{"formula": "HF-modified H:Si(100)-(2×1) (3.4 added HF/nm², originally one H per dimer atom)", "case": "recoil ejection of H from the surface, 1.18 nm² slab at 0 K, H launched along the outward normal from 1.92 Å below the top atom, 1 bond to substrate Si", "xc": "r2SCAN molecular dynamics", "remark": "this method missed its lab check on differences between elements' cohesive energies; from the kinematics of one elastic head-on hit from behind, so not a sputtering threshold", "kinematic minimum of the He ion energy for producing the threshold recoil [eV]": 5.62, "kinematic minimum of the Ne ion energy for producing the threshold recoil [eV]": 19.9, "kinematic minimum of the Ar ion energy for producing the threshold recoil [eV]": 37.6, "kinematic minimum of the Kr ion energy for producing the threshold recoil [eV]": 76.9, "kinematic minimum of the Xe ion energy for producing the threshold recoil [eV]": 119, "electron energy E_e required to produce the threshold recoil in a head-on elastic collision [keV]": 1.66}